Formula	Symmetry	System	Functional	Result
NbMo3O11 (niobium molybdenum oxide)	P21/c	-	r²SCAN+rVV10	theoretical density 4.19 g/cm^3; decomposition energy (negative if stable) 20 meV atom⁻¹; atomization energy per atom 6.02 eV per atom; N(E_F) 0.16 per eV per atom
ThHf2Se6 (thorium hafnium selenide)	P-31m	-	r²SCAN+D4	theoretical density 6.89 g/cm^3; decomposition energy (negative if stable) 73 meV atom⁻¹
LiZnSiO3(OH)	P21	-	r²SCAN+D4	theoretical density 3.45 g/cm^3; decomposition energy (negative if stable) 43 meV atom⁻¹
GaMoO2 (gallium molybdenum oxide)	P2/c	-	r²SCAN	theoretical density 7.13 g/cm^3; decomposition energy (negative if stable) 270 meV atom⁻¹; atomization energy per atom 4.98 eV per atom; N(E_F) 0.19 per eV per atom
NaPb8Sn18HTe27	Cm	no spin	r²SCAN	theoretical density 6.60 g/cm^3; atomization energy per atom 2.99 eV per atom
NaSr6O6(O2)	P21/m	-	GGA-PBEsol	theoretical density 4.66 g/cm^3; decomposition energy (negative if stable) 26 meV atom⁻¹; N(E_F) 0.12 per eV per atom
La2UO6 (lanthanum uranium oxide)	C2/m	-	r²SCAN	theoretical density 7.93 g/cm^3; decomposition energy (negative if stable) -52 meV atom⁻¹; atomization energy per atom 7.05 eV per atom
Tl4Sr8AuNb11O40	P4/m	-	r²SCAN	theoretical density 6.01 g/cm^3; decomposition energy (negative if stable) 42 meV atom⁻¹; atomization energy per atom 6.05 eV per atom
intermetallic Na2La2Hg3	I4/mmm	-	r²SCAN+rVV10	theoretical density 7.97 g/cm^3; decomposition energy (negative if stable) 37 meV atom⁻¹; atomization energy per atom 2.25 eV per atom; N(E_F) 0.55 per eV per atom
Li2AgAlAs2 (lithium silver aluminum arsenide)	I-42d	-	r²SCAN+rVV10	theoretical density 4.61 g/cm^3; decomposition energy (negative if stable) -2 meV atom⁻¹; atomization energy per atom 3.30 eV per atom
Ba7Nb6O21 (barium niobium oxide)	R-3m	-	r²SCAN+rVV10	theoretical density 6.45 g/cm^3; decomposition energy (negative if stable) -2 meV atom⁻¹; atomization energy per atom 6.67 eV per atom; N(E_F) 0.12 per eV per atom
cobalt(IV) oxide (CoO2)	P-3c1	-	r²SCAN+U+rVV10	theoretical density 4.89 g/cm^3; decomposition energy (negative if stable) 210 meV atom⁻¹